Computed values

Calculations on the (110) surface of SnSiO4 [C2221] (15.8 Å film) with PBE0@PBE yield an ionization energy of 10.04 eV.

Calculations on the (11-20) surface of InBP2 [R3m] (7.3 Å film) with PBEsol yield an ionization energy of 5.02 eV.

With LDA, we obtain for an isolated sheet of 2H-tin disulfide (layer count 2) an ionization energy of 6.78 eV. In experiments on SnS2 (P-3m1), the ionisation energy is 6.54 eV.

With HSEsol, we obtain for a sheet of BiSb5Te9 [Cm] (1 layer) an ionization energy of 5.35 eV.

Calculations on the (11-20) face of ordered SnSe$_{0.5}$Te$_{0.5}$ [#166] (4.3 Å thick) with PBE yield an ionization energy of 4.68 eV.

Calculations on the (11-20) face of As$_2$GaIn$_2$P [#156] (6.3 Å thick) with r²SCAN yield an ionization energy of 5.32 eV.

With PBEsol, we obtain for the (001) face of alpha-cristobalite silica [#92] (8.8 Å thick) an ionization energy of 8.08 eV. Experiment gives SiO2 (amorphous) an ionisation energy of 9.4 eV.

With PBE, we obtain for the (100) face of Mg$_5$SSe$_3$Te [#44] (6.4 Å thick) an ionization energy of 5.35 eV.

Calculations on an isolated sheet of ordered In$_{0.5}$Ga$_{0.5}$Se [#160] (number of layers: 1) with PBE+D3(BJ) (remark: doubtful) yield an ionization energy of 5.86 eV.

With WC, we obtain for the (0001) face of ilmenite-type zinc metatitanate (4.6 Å thick) an ionization energy of 6.02 eV.

Calculations on the (11-20) face of rhombohedral perovskite AlBiO$_3$ (5.4 Å thick) with PBE yield an ionization energy of 5.09 eV.

With HSE06@PBE, we obtain for a sheet of SnGeSe4 an ionization energy of 6.15 eV.

Calculations on the (110) surface of HfSiO4 [I41/amd] (4.7 Å film) with PBEsol yield an ionization energy of 7.88 eV.

With HSE06@PBE, we obtain for the (112̄0) surface of In₂GaAlP₄ [P3m1, no. 156] (8.1 Å thin film) an ionization energy of 5.93 eV.

With PBE, we obtain for Te substituting for S in a sheet of InS (1 in 18) (remark: doubtful) an ionization energy of 6.46 eV.

With r2SCAN+D3(BJ), we obtain for the (001) face of rock-salt gallium nitride [#225] (10.7 Å thick) an ionization energy of 4.89 eV. In experiments on GaN (P63mc), the ionisation energy is 7.5 eV (p-type; sum of electron affinity and band gap).